{"formula": "trigonal AgAuCu3In", "sg": "P-3m1, no. 164", "case": "ordered, space group P-3m1, 100% unlike pairs", "xc": "DFT-HSE06", "remark": "doubtful: it includes the strain energy of another functional's geometry", "energy relative to the P3m1 ordering [meV/atom]": 5.246}
{"formula": "trigonal HfZr3Pb2As2", "sg": "P-3m1, no. 164", "case": "ordered, space group P-3m1, 17% unlike pairs", "xc": "HSEsol+SOC", "remark": "doubtful: it includes the strain energy of another functional's geometry", "energy relative to the P3m1 ordering [meV/atom]": 0.121}
{"formula": "trigonal ordered PbSe0.8Te0.2", "sg": "P-3m1, no. 164", "xc": "DFT-r2SCAN", "remark": "doubtful: it includes the strain energy of another functional's geometry", "energy relative to the P3m1 ordering [meV/atom]": -3.738}
{"formula": "WTiCrC3", "sg": "P-6m2", "case": "P-6m2 order with 14% unlike pairs", "xc": "r²SCAN-L", "remark": "doubtful: it includes the strain energy of another functional's geometry", "energy relative to the P3m1 ordering [meV/atom]": 0.067}
{"formula": "trigonal Cr2TaWN4", "sg": "P3, no. 143", "xc": "DFT-r2SCAN", "remark": "doubtful: it includes the strain energy of another functional's geometry", "energy relative to the P3m1 ordering [meV/atom]": -47.43}
{"formula": "trigonal Nb3TiSi2Sn2", "sg": "P-3m1, no. 164", "case": "ordered, space group P-3m1, 5% unlike pairs", "xc": "OFR2", "remark": "doubtful: it includes the strain energy of another functional's geometry", "energy relative to the P3m1 ordering [meV/atom]": -0.885}
{"formula": "trigonal HfAlNbN3", "sg": "P-3m1, no. 164", "case": "ordered, space group P-3m1, 0% unlike pairs", "xc": "RPA@r²SCAN", "energy relative to the P3m1 ordering [meV/atom]": -4.564}
{"formula": "orthorhombic ordered MgSe0.5Te0.5", "sg": "Pmc2_1, no. 26", "case": "ordered, space group Pm, 67% unlike pairs", "xc": "DFT-PBEsol", "remark": "doubtful: a label or description may not fit the structure that was computed", "energy relative to the P3m1 ordering [meV/atom]": -11.79}
{"formula": "trigonal Hf3TaAl2C2", "sg": "P-3m1, no. 164", "case": "ordered, space group P-3m1, 17% unlike pairs", "xc": "DFT-HSE06", "remark": "doubtful: it includes the strain energy of another functional's geometry", "energy relative to the P3m1 ordering [meV/atom]": 0.587}
{"formula": "Ti3TaAl2N2", "sg": "P-3m1", "case": "P-3m1 order with 0% unlike pairs", "xc": "PET-OMat-S (machine-learned potential)", "energy relative to the P3m1 ordering [meV/atom]": 18.45}
{"formula": "Mg4BC", "sg": "P-3m1", "case": "P-3m1 order with 0% unlike pairs", "xc": "DFT-HSE06", "remark": "doubtful: it includes the strain energy of another functional's geometry", "energy relative to the P3m1 ordering [meV/atom]": 214.3}
{"formula": "WSSe", "sg": "P-3m1", "xc": "rVV10", "remark": "doubtful: it includes the strain energy of another functional's geometry", "energy relative to the P3m1 ordering [meV/atom]": 0.128}